Calculated properties

Task: estimate the PBE0-D3(BJ)/SMD//B3LYP-D4 result for the aqueous reaction of water with the SiGe model cluster Si(GeH3)(OH)F-GeH3 that breaks the Si–Ge bond (3 further explicit waters, in pure water, associative path) (remark: this method missed its lab check; ωB97M-V's barriers for Ge and SiGe are far above those from measured etch rates).
Answer: Δ‡G at 25 °C (greatest increase from the reactants or any preceding local minimum) 66.0 kJ/mol and log10 of the per-bond transition state theory rate in s⁻¹ at 25 °C in pure H2O 1.2

Task: estimate the r2SCAN+rVV10 result for the added Co atom (originally bonded to 4 Cl) carrying 2 H (the surface has 2 Cl fewer) on (10-14) CoCl2 with one additional CoCl2 unit (1.49 nm² cell) (remark: a state may be metastable; another spin state is close in energy).
Answer: QTAIM charge of the Co atom 0.82 e, total ligand charge from Bader analysis -0.36 e, Δz(Co), outward positive -2.66 Å, shortest Co–surface bond length 2.19 Å and Nb(Co–surface), remaining 4

Task: estimate the r2SCAN+rVV10 result for a neutral Ge atom on C's site in H-terminated (110) face of diamond (1.07 nm² cell) (remark: this method missed its lab check).
Answer: segregation energy from the fifth atomic layer to the surface layer (negative if favourable) -3.20 eV, second-layer segregation energy relative to the fifth atomic layer (negative if favorable) -1.19 eV, segregation energy from the fifth to the third atomic layer (negative if favorable) -0.29 eV and segregation energy from the fifth atomic layer to the fourth atomic layer (negative if favourable) -0.06 eV

Q: What does HSE06 give for the complex formed by a H interstitial defect and an Y atom occupying a Zr lattice site in HZO (#7) (polar orthorhombic phase, Hf and Zr in alternate (001) planes, charge -1, spin 1/2, about C1 symmetry, nucleus: Zr with 7 O at 2.05 to 2.25 Å, 3.53 Å from the atom with the most spin) (remark: hardly checked against measurements for such a metal; this charge is never the stable one; the orbital term is left out, and may be large; the isotropic part lacks core polarization)?
A: The Zr-91 spin-dipolar hyperfine constant A_dip (A∥ = A_iso + 2A_dip) is 0.99 MHz.

Q: What does HSE06 at r2SCAN's lattice give for the complex formed by a Si atom occupying an Al lattice site and a Cl atom occupying an O lattice site in α-aluminum oxide (charge 0, C1 symmetry)?
A: The interatomic distance d_Si–O from the defect Si, averaged over 3 adjacent O atoms is 1.721 Å.

Task: estimate the HSE06 result for a carbon dangling bond (three silicon neighbors) with added oxygen near the interface between SiO2 and the polar faces of 4H-SiC (0.9 Å into the 4H-SiC from interface 2, the C face, (000-1), of 4H-SiC against SiO2) (remark: one site in one model; this method missed its lab check).
Answer: isotropic O-17 hyperfine coupling constant of the atom with the largest spin density, charge state +1 -31.7 MHz

Task: estimate the PBE0-D3(BJ)//ωB97X-D3(BJ) result for the gas-phase ligand exchange Sn(CH3)Cl + Al(CH3)3 → Sn(CH3)2 + Al(CH3)2Cl (remark: not checked against measurements).
Answer: H(products) − H(reactants) at 298 K -6.9 kJ/mol

Task: estimate the r2SCAN+rVV10 result for GaN(10-10) with 2.0 × 10¹⁴ OH cm⁻² replaced by F, starting from one OH per top Ga and one H per top N (0.99 nm² cell) (remark: from a provisional projection).
Answer: mean F-Ga ICOHP for added fluorine bonded to 1 Ga -6.84 eV and ICOBI bond index of the F–Ga bonds, averaged over added F with Ga coordination number 1 0.63